DFT results

Within AM05, Zr2Ta5NbO12 (space group No. 1) (remark: doubtful: it includes the strain energy of another functional's geometry) is found to have an excess enthalpy over a mechanical mixture of R-3 ZrNb3O6 and R-3 ZrTa3O6 of -1.938 meV/atom.